Computed values

| formula | case | theory | remark | segregation energy at the most stable site, relative to a substitutional site in bulk Mo (negative = favorable segregation) [eV] |
|---|---|---|---|---|
| Ca at the Σ5 (001) twist grain boundary in bcc Mo | one solute atom per 0.99 nm² | DFT-PBEsol | the same calculation in r2SCAN missed its lab check | -0.94 |